Computed values

Ir-Co-Ni compound Ir₁₀CoNi in I4/mmm, tetragonal; LDA; net moment 0.1 μB/atom
CHf₂N₄ in P-3m1, trigonal, -1% uniaxial deformation along [0001]; PBEsol; energy relative to the unstrained cell 1.099 meV/atom; uniaxial stress, positive in tension -2.724 GPa
Tl2Ga2Se3Te in R3m, +2.4% biaxial strain in the (0001) plane; LDA; volume 29 Å³/atom
C₃In₅N in P6₃mc, hexagonal; WC (remark: doubtful: it includes the strain energy of another functional's geometry); energy of formation 0.8 eV/atom
RbTlCuAuI4 in C2, +1% uniaxial strain along [100], other dimensions held; r2SCAN; lowest optical phonon at the zone centre (negative if imaginary) 19.11 cm⁻¹
NaIn₂BiI₆ (sodium indium bismuth iodide) in R3, rhombohedral; AM05; hole mass (harmonic mean over directions) 2.249 m_e; shear modulus (Hill average) 2.36 GPa; Young's modulus (Hill average) 6.70 GPa; elastic constant C11 21.23 GPa; elastic constant C12 17.29 GPa
Sr3MgIn2 in P4/mmm; PBEsol; resistivity times mean free path, ρλ (in the basal plane) 15.22 10⁻¹⁶ Ω m²; resistivity times mean free path, ρλ (along c) 19.51 10⁻¹⁶ Ω m²; Poisson's ratio (Hill average) 0.253; longitudinal speed of sound in a polycrystal 3.355 km/s; transverse speed of sound in a polycrystal 1.929 km/s; elastic Debye temperature 198.6 K
pyrargyrite (Ag3SbS3) in R3c; LAK; theoretical band gap 1.6 eV; vs experiment: optical gap = 1.93 eV (pyrargyrite, single crystal, 300 K, synthetic crystal, absorption edge)
VCo3S4 in P-43m; r2SCAN; theoretical band gap 0.0 eV
MgZnSb2O7 in C2; r2SCAN; static permittivity 10
MgCdZnO3 in P3m1, +1.5% uniaxial strain along [1-100]; PBEsol; volume 13 Å³/atom
HfSnO₄ (hafnium tin oxide) in Cmmm, orthorhombic, under 3 GPa pressure; N12-SX; theoretical band gap 4.5 eV
Cu2GeSTeSe in P21, on the lattice of Cu2SnSTeSe; PBEsol (remark: without LO-TO splitting); top optical phonon 271 cm-1
As₂Ga₅P₂Sb in R3m, rhombohedral, biaxially strained by +1% in the (10-10) plane, cell otherwise fixed; GFN1-xTB (tight binding); energy relative to the unstrained cell 2.044 meV/atom; mean in-plane stress, positive in tension 1.342 GPa
HfCoGe (hafnium cobalt germanide) in P4/nmm, tetragonal; r2SCAN; energy of formation -0.6 eV/atom
Ga₂Al₃As₅ (gallium aluminum arsenide) in Cm, monoclinic, -2.4% uniaxial deformation along [100]; HSE06; longest distance from Al to its first shell of neighbours 2.456 Å; mean transverse strain 0.502 %
Sc₂HfO₅ (scandium hafnium oxide) in Cmcm, orthorhombic; PET-MAD-S 1.6 (machine-learned potential); bulk modulus 163 GPa
Cs₂FI₃V in Immm, orthorhombic, +2% uniaxial deformation along [010]; HSE06; theoretical band gap 2.9 eV
Mg3AlGaSe6 in R3m, +3% uniaxial strain along [1-100]; PET-OMAD-S+D3(BJ) (machine-learned potential); lowest optical phonon at the zone centre (negative if imaginary) 16.17 cm⁻¹
GeLaNRu₂Si in I4mm, tetragonal; HISS+SOC; volume 16 Å³/atom
LuNbO₄ (lutetium orthoniobate) in C2/m, monoclinic; PBEsol (remark: without LO-TO splitting); top optical phonon 847 cm-1
Mg₃N₂ (trimagnesium dinitride) in P6₃/mmc, hexagonal, biaxially strained by +3% in the (0001) plane, cell otherwise fixed; HSE06; theoretical band gap 2.3 eV; vs experiment: unstrained Mg3N2 (anti-bixbyite, Ia-3): band gap = 2.8 eV
GeLu₃Se₂ in Immm, orthorhombic; HSE06; bulk modulus 79 GPa
Hf2GaSb3 in P-4m2; PET-MAD-S 1.6 (machine-learned potential); lowest optical phonon at the zone centre (negative if imaginary) 68.67 cm⁻¹
Au-Ag compound Au₃Ag in I4/mmm, tetragonal; PBEsol; density of states within about 0.2 eV of the Fermi level 0.273 states/eV per atom; mean Fermi velocity 12.22 10⁵ m/s; Drude plasma energy (mean over directions) 8.236 eV; Drude plasma energy (in the basal plane) 8.140 eV; Drude plasma energy (along c) 8.425 eV; resistivity times mean free path, ρλ (mean over directions) 9.208 10⁻¹⁶ Ω m²
VCu5 in Cmmm; MACE-MPA-0 (machine-learned potential) (remark: not the ground state); energy of formation 0.1 eV/atom
Y₂Se₃ (yttrium sesquiselenide) in C2/m, monoclinic; EV93; theoretical smallest direct gap 2.020 eV
Cl₂PbSiSr₂ in C2/c, monoclinic; PBEsol (remark: doubtful: it relaxed to a cell whose proportions differ from the given one's by over 8%); transverse speed of sound in a polycrystal 1.267 km/s; elastic Debye temperature 136.5 K
In₂GaAl₂P₅ (indium gallium aluminum phosphide) in R3m, rhombohedral; PBEsol; transverse speed of sound in a polycrystal 3.256 km/s; elastic Debye temperature 383.7 K
C₄GeHfTi₂ in P3m1, trigonal; PET-OMat-S (machine-learned potential); bulk modulus 151 GPa
As₃BIn₃Sb in Pmm2, orthorhombic; r2SCAN (remark: without LO-TO splitting); top optical phonon 540 cm-1
Ca-Ni-Pd compound Ca₂NiPd in Fm-3m, cubic; HSEsol; volume 20 Å³/atom